We ran rev-vdW-DF2 on NiCl<sub>2</sub> on Al/Ni-terminated NiAl(110) with 7.5 preadsorbed CH<sub>3</sub> per nm² (0.94 nm² cell) (remark: the layer rearranges into a higher form than its reference, and a lower one may exist; the layer has a lower arrangement that the search missed) and found that its shortest bond from adsorbate Ni to surface Al is 2.35 Å, its shortest bond from adsorbate Ni to surface Ni is 2.43 Å, its shortest bond from adsorbate Cl to surface Al is 2.46 Å, its shortest bond from adsorbate Cl to surface Ni is 2.42 Å and its longest Ni-Cl bond length within the adsorbate is 2.14 Å.